{"compound": "KSnTe2", "space_group": "I4/mcm", "method": "SevenNet-l3i5 (machine-learned potential)", "remark": "without LO-TO splitting", "highest zone-center phonon frequency [cm⁻¹]": 123}
{"compound": "AlB2-type CrB2", "system": "ε = +1% along [0001], all other strain components zero", "method": "LAK", "net magnetic moment [μB per atom]": 0.0}
{"compound": "TiIrRhAl", "space_group": "#119", "method": "LDA", "theoretical band gap [eV]": 0.0}
{"compound": "Rb3RhO4", "space_group": "I4/mmm", "method": "optB88-vdW", "theoretical band gap [eV]": 0.0}
{"compound": "Rb2K2ZnP2", "space_group": "#166", "method": "HSE06", "theoretical smallest direct gap [eV]": 1.647}
{"compound": "InNbS3", "space_group": "#11", "system": "under biaxial strain of -1% in the (100) plane", "method": "HSE06+D3(BJ)", "theoretical band gap [eV]": 0.0}
{"compound": "Ru6CoNi3", "space_group": "#99", "system": "in the Fe6CoNi3 lattice", "method": "PBEsol", "density of states within about 0.2 eV of the Fermi level [states/eV per atom]": 1.110, "spin polarisation near the Fermi level [%]": -2.07, "largest spin moment on one atom [μB]": 0.582}
{"compound": "Pt3Pd2In", "space_group": "#70", "method": "PBEsol", "density of states within about 0.4 eV of the Fermi level [states/eV per atom]": 0.840}
{"compound": "Zn6S3Se2Te", "space_group": "#160", "method": "HSE06", "theoretical band gap [eV]": 1.3}
{"compound": "RbLiMoO4", "space_group": "#159", "system": "under biaxial strain of +1% in the (0001) plane", "method": "HSE06", "remark": "doubtful", "mean electron effective mass [electron masses]": 4.02}
{"compound": "Pb2LiCuS2F2", "space_group": "#115", "method": "CHGNet 0.3.0+D3(BJ) (machine-learned potential)", "volume [Å³ per atom]": 17}
{"compound": "V5AgC2", "space_group": "Immm", "method": "PBEsol", "density of states within about 0.2 eV of the Fermi level [states/eV per atom]": 0.692}